Within r2SCAN+SOC, the (010) surface of Au4La3Sn2 in C2/m (9.4 Å slab) is found to have an electronic DOS in a window of about ±0.2 eV centered on the Fermi energy of 0.458 states/eV per atom.
Within DFT (r2SCAN), the (100) surface of AgAuGe2La in I-4m2 (8.7 Å slab) is found to have an electronic DOS in a window of about ±0.2 eV centered on the Fermi energy of 0.469 states/eV per atom.
The (101) surface of tetragonal iron disilicide (9.5 Å slab) was studied in DFT (r2SCAN), where its electronic DOS in a window of about ±0.2 eV centered on the Fermi energy equals 0.284 states/eV per atom.
Within HISS, the (101) surface of Ga2PdSc3 in P4/mmm (6.3 Å slab) is found to have an electronic DOS in a window of about ±0.2 eV centered on the Fermi energy of 0.547 states/eV per atom.
Within DFT-PBEsol, the (0001) surface of TiZn3 in P63/mmc (6.4 Å slab) is found to have an electronic DOS in a window of about ±0.2 eV centered on the Fermi energy of 0.951 states/eV per atom.
Within DFT (r2SCAN), the (010) surface of Mo3V3W2 in Immm (10.9 Å slab) is found to have an electronic DOS in a window of about ±0.2 eV centered on the Fermi energy of 0.686 states/eV per atom.
Within BEEF-vdW, the (110) surface of Cu4As in I4/m (12.3 Å film) is found to have an electronic DOS in a window of about ±0.2 eV centered on the Fermi energy of 0.259 states/eV per atom.
Within DFT-PBEsol, the (100) surface of PtTa in Pmma (16.1 Å slab) is found to have an electronic DOS in a window of about ±0.2 eV centered on the Fermi energy of 0.658 states/eV per atom.
The (10-10) surface of FePt2 in P-62m (19.1 Å film) was studied in DFT (r2SCAN), where its electronic DOS in a window of about ±0.2 eV centered on the Fermi energy equals 0.621 states/eV per atom, its DOS spin polarization near EF equals -55.78 % and its maximum site-projected spin moment equals 3.465 Bohr magnetons.
The (110) surface of CaMgY2 in P4/mmm (5.3 Å film) was studied in DFT (r2SCAN), where its electronic DOS in a window of about ±0.2 eV centered on the Fermi energy equals 1.082 states/eV per atom.
Within HISS+SOC, a thin film exposing the (001) face of Pt4Ti (about 14 Å thick, orientation given in the ordered crystal's axes, with gold in place of the outermost platinum) is found to have an electronic DOS in a window of about ±0.2 eV centered on the Fermi energy of 0.554 states/eV per atom.
Ag2Au2Mg3 in R-3m was studied in DFT (r2SCAN), where its electronic DOS in a window of about ±0.2 eV centered on the Fermi energy equals 0.272 states/eV per atom.
The (10-10) surface of N2TiZr in P-3m1 (3.6 Å slab) was studied in DFT-PBEsol, where its electronic DOS in a window of about ±0.2 eV centered on the Fermi energy equals 0.752 states/eV per atom.
The (10-10) surface of Au2GaSr in P63/mmc (11.7 Å slab) was studied in DFT-PBEsol, where its electronic DOS in a window of about ±0.2 eV centered on the Fermi energy equals 0.589 states/eV per atom.
Within DFT (r2SCAN), the (10-11) surface of ScInO in R-3m (5.9 Å film) is found to have an electronic DOS in a window of about ±0.2 eV centered on the Fermi energy of 0.255 states/eV per atom.
The (11-20) surface of AgGaZn in P3m1 (8.8 Å slab) was studied in DFT (r2SCAN), where its electronic DOS in a window of about ±0.2 eV centered on the Fermi energy equals 0.286 states/eV per atom.
Within DFT-PBEsol, the (11-20) surface of Au2CaMg in R-3m (7.0 Å slab) is found to have an electronic DOS in a window of about ±0.2 eV centered on the Fermi energy of 0.404 states/eV per atom.
Co2Ge2NiPd in P3m1 was studied in DFT-PBEsol, where its electronic DOS in a window of about ±0.2 eV centered on the Fermi energy equals 0.710 states/eV per atom, its DOS spin polarization near EF equals -18.33 %, its VRH shear modulus G equals 62.92 GPa, its polycrystalline Young's modulus (Hill) equals 171.2 GPa, its elastic constant C11 equals 326.0 GPa and its elastic constant C12 equals 206.2 GPa.
Within WC, the (010) surface of BiInMg in Pnma (10.0 Å slab) is found to have an electronic DOS in a window of about ±0.2 eV centered on the Fermi energy of 0.365 states/eV per atom.
Within DFT (LDA), the (110) surface of Al3Rh2Ti in P4/mmm (8.3 Å slab) is found to have an electronic DOS in a window of about ±0.2 eV centered on the Fermi energy of 0.672 states/eV per atom.
Within DFT-PBEsol, Fe2InTi in P4/mmm is found to have an electronic DOS in a window of about ±0.2 eV centered on the Fermi energy of 1.047 states/eV per atom, an average band velocity magnitude at EF of 1.722 10⁵ m/s, a DOS spin polarization near EF of -71.91 % and a maximum site-projected spin moment of 0.507 Bohr magnetons.
Within DFT-PBEsol, the (100) surface of IrPtSi2Zr2 in Pmn21 (5.8 Å slab) is found to have an electronic DOS in a window of about ±0.2 eV centered on the Fermi energy of 0.868 states/eV per atom.
The (101) surface of δ′-Ti2N in I41/amd (7.4 Å film) was studied in HISS, where its electronic DOS in a window of about ±0.2 eV centered on the Fermi energy equals 0.487 states/eV per atom.
Within DFT (LDA), the (010) surface of BiSbSc2 in Pbcm (7.2 Å slab) is found to have an electronic DOS in a window of about ±0.2 eV centered on the Fermi energy of 0.192 states/eV per atom.
Within vdW-DF2, the (010) surface of Se5Y6Zn in C2/m (6.1 Å slab) is found to have an electronic DOS in a window of about ±0.2 eV centered on the Fermi energy of 0.639 states/eV per atom.
Within DFT-PBEsol, the (11-20) surface of Ag5Cu3 in R3m (5.6 Å slab) is found to have an electronic DOS in a window of about ±0.2 eV centered on the Fermi energy of 0.350 states/eV per atom.
The (110) surface of CaRhZn in Pnma (11.1 Å slab) was studied in DFT-PBEsol, where its electronic DOS in a window of about ±0.2 eV centered on the Fermi energy equals 0.461 states/eV per atom.
Ni3Si4 in R-3m was studied in hybrid DFT (HSE06), where its electronic DOS in a window of about ±0.2 eV centered on the Fermi energy equals 0.245 states/eV per atom.
The (110) surface of Ni3In4 in C2/m (3.9 Å film) was studied in r2SCAN+rVV10 (remark: doubtful), where its electronic DOS in a window of about ±0.2 eV centered on the Fermi energy equals 0.581 states/eV per atom.
Within DFT (r2SCAN), CaCo4LaP4 in P4/mmm is found to have an electronic DOS in a window of about ±0.2 eV centered on the Fermi energy of 0.497 states/eV per atom, a DOS spin polarization near EF of 15.01 % and a maximum site-projected spin moment of 0.760 Bohr magnetons.
Within v2-sregTM, Ga3PtRu2 in P4/mmm is found to have an electronic DOS in a window of about ±0.2 eV centered on the Fermi energy of 0.412 states/eV per atom.
The (110) surface of Ru2Y3Zn in P4/mmm (4.8 Å slab) was studied in hybrid DFT (HSE06) (remark: doubtful), where its electronic DOS in a window of about ±0.2 eV centered on the Fermi energy equals 0.609 states/eV per atom.